First-principles data

formula & space group & method & result \\
\hline
UFeAs & C2/m & r2SCAN meta-GGA & magnitude of ms(Fe) with SOC 0.34 μ_B \\
Pb2NiPaS5 & Cmc21 & r2SCAN meta-GGA & magnitude of ms(Ni) with SOC 0.82 μ_B \\
Co₄TaZr & F4̄3m & r2SCAN meta-GGA & magnitude of ms(Zr) with SOC 0.17 μ_B; magnitude of ms(Co) with SOC 1.42 μ_B; total spin moment (SOC included) 4.83 μB per formula unit \\
Na5US5 & C2/m & r2SCAN meta-GGA & magnitude of ms(U) with SOC 1.11 μ_B \\
FeTeO₃F & P2₁/c & r2SCAN+U & magnitude of ms(Fe) with SOC 3.99 μ_B \\
PaEuO₄ & R3̄m & r2SCAN meta-GGA & magnitude of ms(Eu) with SOC 5.98 μ_B; total spin moment (SOC included) 5.98 μB per formula unit \\
Ce₂ICl₅ & Pm & r2SCAN+U & magnitude of ms(Ce) with SOC 0.98 μ_B; total spin moment (SOC included) 1.98 μB per formula unit \\
PuAgCs₂I₆ & C2/m & r2SCAN+U & magnitude of ms(Pu) with SOC 4.75 μ_B \\
FeMnHf₂ & P4/mmm & r2SCAN meta-GGA & magnitude of ms(Hf) with SOC 0.47 μ_B; magnitude of ms(Mn) with SOC 3.17 μ_B; magnitude of ms(Fe) with SOC 2.10 μ_B; total spin moment (SOC included) 3.37 μB per formula unit \\
UP₂O₈Cl & C2/m & r2SCAN meta-GGA & magnitude of ms(U) with SOC 0.82 μ_B \\
NpZnKS₃ & Cmcm & r2SCAN+rVV10 & magnitude of ms(Np) with SOC 3.50 μ_B; total spin moment (SOC included) 3.87 μB per formula unit \\
K₂Np₃O₁₄Te₂ & P1̄ & r2SCAN meta-GGA & magnitude of ms(Np) with SOC 0.75 μ_B \\
OsFeSrO₆ & P312 & r2SCAN+U & magnitude of ms(Fe) with SOC 3.93 μ_B; magnitude of ms(Os) with SOC 0.38 μ_B; total spin moment (SOC included) 4.08 μB per formula unit \\
AmSrRaSbO₆ & P1̄ & r2SCAN meta-GGA & magnitude of ms(Am) with SOC 5.16 μ_B; total spin moment (SOC included) 5.83 μB per formula unit \\
GdTeCl & P4/nmm & r2SCAN+rVV10 & magnitude of ms(Gd) with SOC 6.99 μ_B \\
Zn₂Pt₅Ni & Pbam & r2SCAN meta-GGA & magnitude of ms(Ni) with SOC 0.92 μ_B \\